First-principles data

OSG (SiCOH) with a Si-CH2-Si to Si-O-Si ratio of 1:3 (Si32C16O48H32 cell), reaction Si-O + CH3OH → Si-OCH3 + H-O of one molecule with one Si-O bond, at one 1.64 Å bond picked for a low product, with the attacked Si bonded to 3 O and 1 C, and the leaving O to 2 Si at an angle of 135° to the bond, with the molecule beside it, before it reacts by r2SCAN+rVV10 (remark: the glass is a bond-switching model) -> d(Si–O) between the attacked and leaving atoms 1.64 angstrom, Si(attacked)–O(molecule) distance 3.54 angstrom, separation between the incoming molecule's O and the transferred H 0.97 angstrom, leaving O–transferred H separation 3.70 angstrom
organosilicate glass (SiCOH) with CH3/Si = 1 (Si22C22O33H66 model), reaction Si-O + H2S → Si-SH + H-O of one molecule with one Si-O bond, product of attack on Si bonded to 3 O and 1 C at one representative 1.61 Å bond, displacing O bonded to 2 Si at 149° to that bond by r2SCAN+rVV10 (remark: the glass is a bond-switching model) -> d(Si–O) between the attacked and leaving atoms 3.55 angstrom, Si(attacked)–S(molecule) distance 2.14 angstrom, separation between the incoming molecule's S and the transferred H 2.45 angstrom, leaving O–transferred H separation 0.97 angstrom
normal-density amorphous SiO2 generated by bond switching, reaction Si-O + HCl → Si-Cl + H-O of one molecule with one Si-O bond, in the pre-reactive complex for attack at Si in 4-fold O coordination, at a typical 1.61 Å bond to a leaving O that links 2 Si at an angle of 146° by r2SCAN+rVV10 (remark: the glass is a bond-switching model) -> d(Si–O) between the attacked and leaving atoms 1.60 angstrom, Si(attacked)–Cl(molecule) distance 3.16 angstrom, separation between the incoming molecule's Cl and the transferred H 1.28 angstrom, leaving O–transferred H separation 3.85 angstrom
amorphous SiO2 with one OH group to six Si (modelled as Si36O75H6), reaction Si-OH + H2S → Si-SH + H2O of one molecule with one Si-OH bond, at one 1.61 Å bond picked for a low transition state, with the attacked Si bonded to 4 O, and the leaving O to 1 H and 1 Si at an angle of 125° to the bond, with the molecule beside it, before it reacts by r2SCAN+rVV10 (remark: the glass is a bond-switching model) -> d(Si–O) between the attacked and leaving atoms 1.61 angstrom, Si(attacked)–S(molecule) distance 5.02 angstrom, separation between the incoming molecule's S and the transferred H 1.34 angstrom, leaving O–transferred H separation 4.54 angstrom
amorphous SiOCN with 11% H (modelled as Si40O40N18C10H14), reaction Si-O + HCl → Si-Cl + H-O of one molecule with one Si-O bond, at one 1.62 Å bond picked for a low transition state, with the attacked Si bonded to 3 O and 1 N, and the leaving O to 2 Si at an angle of 111° to the bond, at the transition state by r2SCAN+rVV10 (remark: the glass is a bond-switching model; the attacked bond doesn't fully break) -> d(Si–O) between the attacked and leaving atoms 1.83 angstrom, Si(attacked)–Cl(molecule) distance 2.22 angstrom, separation between the incoming molecule's Cl and the transferred H 2.07 angstrom, leaving O–transferred H separation 0.98 angstrom
Si30B8O72 model of borosilicate glass with four B for every 15 Si, reaction Si-O + H2 → Si-H + H-O of one molecule with one Si-O bond, at one 1.62 Å bond picked for a low transition state, with the attacked Si bonded to 4 O, and the leaving O to 1 B and 1 Si at an angle of 136° to the bond, with the molecule beside it, before it reacts by r2SCAN+rVV10 (remark: the glass is a bond-switching model) -> d(Si–O) between the attacked and leaving atoms 1.62 angstrom, Si(attacked)–H(attacking, from the molecule) distance 3.54 angstrom, d(H_attacking–H_transferred) 0.75 angstrom, leaving O–transferred H separation 2.86 angstrom
amorphous phase of Si4O5N2, reaction Si-O + HBr → Si-Br + H-O of one molecule with one Si-O bond, at one 1.64 Å bond picked for a low transition state and for a low product, with the attacked Si bonded to 3 O and 1 N, and the leaving O to 2 Si at an angle of 94° to the bond, in the product by r2SCAN+rVV10 (remark: a learned potential made the glass) -> d(Si–O) between the attacked and leaving atoms 2.53 angstrom, Si(attacked)–Br(molecule) distance 2.27 angstrom, separation between the incoming molecule's Br and the transferred H 2.89 angstrom, leaving O–transferred H separation 0.97 angstrom
amorphous La2Si2O7, reaction Si-O + NH3 → Si-NH2 + H-O of one molecule with one Si-O bond, at one 1.64 Å bond picked for a low product, with the attacked Si bonded to 4 O, and the leaving O to 1 Si and 2 La at angles of 86° and 165° to the bond, with the molecule beside it, before it reacts by r2SCAN+rVV10 (remark: a learned potential made the glass; other bonds change too) -> d(Si–O) between the attacked and leaving atoms 1.63 angstrom, Si(attacked)–N(molecule) distance 5.20 angstrom, separation between the incoming molecule's N and the transferred H 1.02 angstrom, leaving O–transferred H separation 4.39 angstrom